Simulation summary

[DFT-LDA] TaNb2W4Mo (R-3m): D(E) averaged from about 0.2 eV below to about 0.2 eV above EF = 0.498 states/eV per atom
[HSE06 hybrid DFT] Rb2ZrBr6 (Fm-3m): atomic volume = 36 Å³/atom
[DFT (PBEsol)] KRuAlH6 (P312): bulk elastic modulus = 47 GPa
[PET-OMat-S (machine-learned potential)] Ti5Co4Ag (P4/mmm), +0.5% strain applied along the [110] axis: atomic volume = 14 Å³/atom
[HSE06+D3(BJ)] HfZrTaS6 (R3) (remark: doubtful: it includes the strain energy of another functional's geometry): ΔEf = -1.6 eV/atom
[BEEF-vdW] LiYbTe2 (R-3m): me* = 0.41 mₑ
[HSE12] Pb4Sn3S7 (Imm2) (remark: doubtful): me* = 0.13 mₑ
[vdW-DF2] HfTiGe2O8 (I-4): median optical transition energy E_med = 6.127 eV